Simulation summary

Compound; Space group; Case; Method; Remark; Result
amorphous InGaZnO4 of low density (5.53 g/cm³); -; "Ga atom (neighbours O at 1.88, 1.90, 1.93 and 1.99 Å; H at 1.67 Å; nearest metal Zn at 2.93 Å; 1.67 Å from the defect) at interstitial H (charge -1; as H on metal; nearest metals Ga at 1.7 Å, Ga at 2.0 Å, Zn at 2.9 Å, Ga at 2.9 Å and Ga at 3.4 Å)"; r²SCAN; "not checked against measurements; a learned potential made the glass; usually not the lowest form at this charge; includes a lasting rearrangement of the glass; without the cell's charged background, about 0.2 eV higher per unit of positive charge; with the core hole its sign may differ"; "initial-state ΔBE(Ga 1s) vs. the Ga mean in the defect-free film -0.01 eV; defect-induced initial-state shift in the Ga 1s binding energy of the same atom -0.30 eV"
clean RuAl(110); -; "surface Ru atom (bonded to 6 Al and 4 Ru, and to Cl and Hf of the adsorbate; 0.2 Å above the adsorbate-free surface's top heavy atom) beside reacted HfCl4 (split into Cl3Hf (on Al and Ru) and Cl (on Al and Ru)), surface coverage 1.00 nm⁻²"; RPBE ΔSCF on r²SCAN+rVV10 geometries; "its lab check passed, but had no case like this; other products may be lower"; ΔBE(Ru 3d5/2) vs. the substrate peak 0.14 eV
Ru; P6_3/mmc; suspended (0001)-oriented film, 2.99 nm in thickness,, slab of 14 atomic layers, ordered N adlayer (7.9 atoms/nm²) on the top surface; r²SCAN; not checked against measurements; E_ads per N atom (vs. ½ N2, negative = exothermic, ZPE excluded) -0.66 eV
amorphous Si40O40N18C10H14 cell representing SiOCN with 11 at.% H; -; reaction Si-N + HF → Si-F + H-N of one molecule with one Si-N bond, mean of representative bonds, n = 3; r²SCAN on r²SCAN+rVV10 geometries; "the same calculation in r2SCAN+rVV10 missed its lab check on reaction energies; the glass is a bond-switching model; at some sites the attacked bond doesn't fully break"; energy of the product minus that of the free molecule plus the empty glass 0.60 eV
pristine Mo(110); -; "triethylaluminium adsorbed on a full inhibitor layer of (dimethylamino)trimethylsilane (bound by SiMe3(NMe2) → SiC5H14N* + ½ H2; 2.0 per nm²), less one molecule per cell,, simulation cell cross-section 1.54 nm²"; r²SCAN+rVV10; not checked against measurements; molecular adsorption energy (negative if bound) -2.55 eV
the aqueous equilibrium [Ni(H2O)6]²⁺ + F⁻ ⇌ [NiF(H2O)5]⁺ + H2O; -; -; ωB97M-V/SMD//B3LYP-D4 with 12 explicit outer waters; "this method missed its lab check; the method's mean absolute error on like measurements is 1.8 log units"; "log10 of the stability constant at 25 °C 3.8; standard Gibbs free energy of reaction at 25 °C -21.7 kJ mol⁻¹"
reaction SiCH3* + H* → CH4* + Si* on Si-terminated C54-TiSi2(111); -; -; harmonic transition-state theory on rev-vdW-DF2; "this method missed its lab check on barriers; the surface itself rearranges"; log10 k_b (s⁻¹ per site, unit coverages) at 300 °C -5.6
the reaction C2H2* → 2 CH* on Rh(111) precovered with 4.0 I per nm²; -; 1.01 nm² cell; rev-vdW-DF2; "this method missed its lab check on clean surfaces' barriers; only an estimate, as no saddle converged"; "activation energy (E_a) relative to the adsorbed reactant state 0.50 eV; reverse activation barrier from the separately adsorbed products 0.98 eV"
anatase TiO2 co-doped with 2 Al and 2 Sb on Ti sites per 8 formula units; -; lowest-energy arrangement identified, zero stress, space group C2/m, ideal anatase cell setting with a ≤ b; PBEsol on r²SCAN+rVV10 geometries; this method missed its lab check; "clamped-ion permittivity ε_∞,a 5.19; high-frequency relative permittivity ε_∞ in the b direction 5.13; clamped-ion dielectric constant in the c direction 4.87"
α-cristobalite SiO2(101) with 4.9 single silanols per nm²; -; "etch step (*CH2)(*O)2SiF + H(g) → (*O)2SiHF + *CH2• (H• breaking the Si-C back bond, from the Si side; CH2 in place of one of the site's O neighbours), 1.63 nm² cell"; r²SCAN+rVV10; -; equilibrium length of the newly formed Si-H bond in the optimized product structure 1.45 angstrom
otherwise clean Si(001) surface in its 2×1 reconstruction under −1.5% in-plane strain; -; "reaction BH2* → BH* + H* (decomposition of an adsorbed fragment; the group's H moves to a surface Si atom that is three or more bonds from its site, and its B atom bonds to a surface Si atom that is two bonds from its site) at the two atoms of one dimer (Si-BH2 and Si-H), periodic surface cell, 2.29 nm²"; HSE06-D3(BJ)//r²SCAN+rVV10; "not checked against measurements; the initial surface has a lower form; the surface rearranged as it relaxed"; reaction energy into the product at the optimal site identified -1.03 eV
gaseous As(OH)2⁺; -; singlet, cation of: dihydroxoarsenic; ωB97X-D3(BJ); -; "E_ZPE 0.769 eV; lowest harmonic wavenumber ν̃_min 313 1/cm; highest harmonic vibrational frequency 3766 1/cm"
m-HfO2; -; niobium–vacancy defect pair (Nb_Hf–V_O), O site with Hf coordination number 4 and average bond distance 2.20 Å, supercell moment 2 μB for charge -1, 1 μB for charge -2; HISS; such values missed their lab check; E_abs for electron photoemission to the conduction band from q = -2 (vertical) 1.25 eV
hydroxylated α-Al2O3(0001), with 15.3 bridging OH per nm²; -; band of the Si-O stretch of O bonded to two Al and Si (one mode per cell) at the reacting site after the step O-H* + SiCl4 → O-SiCl3* + HCl, 1.4 nm² cell; rev-vdW-DF2; "not checked against measurements; the product may have lower forms"; I_IR per cell (E ⊥ surface) 150 km/mol
gaseous isopropoxodimethylgallium (GaMe2(OiPr)); -; Ga atom (bonded to O and 2 C), single molecule in vacuum; r²SCAN on r²SCAN+rVV10 geometries; -; "Bader charge on Ga in the ground state 1.39 e; atoms-in-molecules (AIM) charge on Ga with the core vacancy present and its charge counted 1.67 e"
4H-SiC(000-1) with H on all other sites; -; reaction CH3* → CH3(g) (desorption of a radical) at a surface C atom, C-H at a neighbouring site, 0.98 nm² periodic surface cell; RPBE//r²SCAN+rVV10; not checked against measurements; energy cost of desorption 3.22 eV
gas-phase reaction InEt2(hmds) + NH3 → InEt(NH2)(hmds) + C2H6; -; hmds: bis(trimethylsilyl)amido; transition-state theory on PBE0-D3(BJ); "not checked against measurements; the barrier from the reactants' complex may be much higher"; "log10(k′/s⁻¹), with k′ the pseudo-first-order rate constant at 100 Pa co-reactant and 200 °C -6.6; log10(k′/s⁻¹), with k′ the pseudo-first-order rate constant at 100 Pa co-reactant and 300 °C -5.0; log10(k′/s⁻¹), with k′ the pseudo-first-order rate constant at 100 Pa co-reactant and 400 °C -3.9"
polar o-ZrO2 with 6.25% of the cations replaced by Ga and 1.56% of the O sites left vacant as compensation; -; (001)-oriented film, ε = +3% (biaxial), one Zr30Ga2O63 special quasirandom structure, monodomain, x1 along the long cell axis, x3 along P referenced to fluorite; r²SCAN+rVV10; "not checked against measurements; the polar phase is strongly distorted"; "piezoelectric modulus e33 -2.15 C m⁻²; piezoelectric modulus e31 -2.96 C m⁻²; piezoelectric modulus e32 -2.08 C m⁻²; piezoelectric modulus e15 -0.56 C m⁻²; piezoelectric modulus e24 0.67 C m⁻²"
gaseous POI2; -; name: diiodooxophosphorus; ωB97M-V//ωB97X-D3(BJ); -; "I 5p component of the MO hosting the attached electron after geometry relaxation of the anion 52 %; O 2p component of the MO hosting the attached electron after geometry relaxation of the anion 18 %; P 3p component of the MO hosting the attached electron after geometry relaxation of the anion 15 %; P 3s component of the MO hosting the attached electron after geometry relaxation of the anion 12 %; r_rms of the extra electron's orbital in the relaxed anion 2.4 angstrom"
NbCp2 adsorbed on Si-terminated NbSi2(10-12); -; -; optB88-vdW//rev-vdW-DF2; the same calculation in rev-vdW-DF2 missed its lab check; ΔE_f (vs. Nb(s), CH4(g), H2(g)) 9.54 eV
gaseous CF3CH2OH; -; name: 2,2,2-trifluoroethanol; r²SCAN-D4//ωB97X-D3(BJ); this method's mean absolute error is over its lab check's limit; ionization energy without geometry relaxation 11.26 eV
MeCp-covered Pt(111); -; cell cross-section 1.29 nm^2; rev-vdW-DF2; "not checked against measurements; a forced packing, past saturation"; average formation energy per adsorbate at a coverage of 3.9 nm⁻², relative to gas-phase CH4 and H2 5.70 eV
SiH2Cl(a) → SiHCl(a) + H(a) on the Si-terminated (112) face of the tetragonal polymorph of MoSi2; -; -; harmonic transition-state theory on rev-vdW-DF2; "this method missed its lab check on barriers; no saddle, as the path falls straight to the products"; "log₁₀ of the forward rate constant k_f (s⁻¹) at 200 °C 7.8; log₁₀ of the forward rate constant k_f (s⁻¹) at 300 °C 8.5; log₁₀ of the forward rate constant k_f (s⁻¹) at 400 °C 9.0; log10 k_b (s⁻¹ per site, unit coverages) at 300 °C 6.0"
bare anatase TiO2(101); -; ordered monolayer of the sulfonic acid C12H26O3S (R-SO3H → RSO3* + H*, R = dodecyl, H* on a surface anion), 2.58 molecules per nm², 1 per cell; BEEF-vdW on rev-vdW-DF2 geometries; not checked against measurements; monolayer formation energy per molecule from the uncoated substrate and the vapor (negative values favorable) -2.21 eV